First-principles data

Crystal & Symmetry & System & Functional & Result \\
\hline
YB & R-3m, #166 & - & isotropic Eliashberg theory in r2SCAN & superconducting temperature by isotropic Eliashberg theory in r2SCAN, with any correction for spin-orbit coupling 4.2 K \\
Pt3Tl & Pm-3m, #221 & spin-orbit: if heavy & Eliashberg theory (on r2SCAN's linear response, with PBEsol's spin-orbit correction) & superconducting temperature by isotropic Eliashberg theory in r2SCAN, with any correction for spin-orbit coupling 0.9 K; superconducting temperature by anisotropic Eliashberg theory in r2SCAN, with any correction for spin-orbit coupling 1.1 K; electron-phonon coupling λ 0.53; logarithmic mean energy of the phonons that couple in r2SCAN, with any correction for spin-orbit coupling 9.0 meV; Sommerfeld coefficient γ in r2SCAN, with any correction for spin-orbit coupling 11.18 mJ/(mol K²); London penetration depth without defects in r2SCAN, with any correction for spin-orbit coupling 68 nm \\